Within PET-MAD-S 1.6 (machine-learned potential), Nb2AsP [Cc, #9] is found to have an E_form of -0.95 eV/atom.
Within PBE+D3(BJ), γ-gallium monoselenide is found to have an a of 3.773 Å, a c-axis lattice parameter of 23.80 Å, a D_calc of 5.051 g/cc, a mean nearest-neighbour distance of 2.459 Å and a shortest Ga–X distance (X any atom) of 2.443 Å. Experimentally, it has a = 3.74, c = 23.86 Å (hexagonal, c = 23.86 polytype). Experimentally, GaSe (hexagonal, P63/mmc) has a density of 5.03 g/cm³.
Within DFT-PBEsol, tetragonal WSi2 [I4/mmm] (-1.5% uniaxial strain along [100]) is found to have a density of states within about 0.2 eV of the Fermi energy of 0.098 states/eV per atom.
Within DFT-PBE, PbSi2C2Sn [P3m1, #156] (remark: doubtful: it includes the strain energy of another functional's geometry) is found to have an E_form of 0.09 eV/atom.
GaAlAs2 [P-3m1] was studied in GFN1-xTB (tight binding) (remark: doubtful: it relaxed to a cell whose proportions differ from the given one's by over 8%), where its min. optical phonon freq. at Γ (imag. as negative) equals 96.02 cm⁻¹.
Within vdW-DF2, AlCu [P-6m2, #187] ((0001) plane strained biaxially by +0.8%) is found to have a density of states within about 0.2 eV of the Fermi energy of 0.284 states/eV per atom, a strain-induced change in total energy of 0.682 meV per atom and an average in-plane normal stress (+ tensile, − compressive) of 0.815 GPa.
Within DFT-PBEsol, a sheet of copper dichloride (biaxial strain ε_∥ = +2%) (remark: doubtful) is found to have a work function of 6.47 eV.
MgMn2Se3 [Cmcm] was studied in DFT-PBE, where its a equals 3.821 Å, its cell length b equals 19.88 Å, its c-axis lattice parameter equals 6.285 Å, its D_calc equals 5.163 g/cc, its mean nearest-neighbour distance equals 2.696 Å and its minimum first-shell distance around Se equals 2.682 Å.
Ir3Ga [Pm-3m] was studied in DFT-PBEsol, where its density of states within about 0.2 eV of the Fermi energy equals 1.121 states/eV per atom, its Fermi velocity averaged over the Fermi surface equals 3.033 10⁵ m/s, its G_H equals 97.46 GPa, its E_VRH equals 264.5 GPa, its elastic stiffness coefficient c11 equals 377.5 GPa and its elastic stiffness coefficient c12 equals 274.3 GPa.
alpha-tin(II) oxide [P4/nmm, #129] ((001) plane strained biaxially by -2.4%) was studied in PBE+D3(BJ), where its theoretical energy band gap equals 0.00 eV. When unstrained SnO (P4/nmm) is measured, the band gap is 0.7 eV (indirect, optical absorption).
Al2SeS [R3m, #160] ((0001) plane strained biaxially by +2.4%) was studied in PBE+D4, where its volume per atom equals 23.5 Å³/atom.
InAl3O6 [Cm, #8] ((001) plane strained biaxially by -1%) was studied in PW91, where its CBM effective mass equals 0.35 m_e.